trigonal PtZn2 (space group P-3m1, #164) by DFT-r2SCAN => minimum optical phonon frequency ω_min at the Γ point (imaginary modes negative) 83.69 cm-1
Ag3SO4F (space group P-43m), -2% uniaxial strain along [110] by DFT-r2SCAN => minimum optical phonon frequency ω_min at the Γ point (imaginary modes negative) 24.87 cm-1
PdInAgCu (space group P4mm) by PET-OMAD-S (machine-learned potential) => minimum optical phonon frequency ω_min at the Γ point (imaginary modes negative) 103.4 cm-1
trigonal Sn2O (space group P-3m1, #164) by DFT (LDA) => minimum optical phonon frequency ω_min at the Γ point (imaginary modes negative) -152.6 cm-1